formula; space group; system; theory; lattice constant a [angstrom]; unit cell dimension c [angstrom]; ⟨dNN⟩ (dopant site, 6-fold coordination) [angstrom]; atomic volume change ΔΩ/Ω0 [%]
NaAgCl₂; P3m1, trigonal; point defect Zn_Ag (site 2 of 3), 1 in every 9 substituted; GGA-PBEsol; 3.948; 18.77; 2.743; 0.336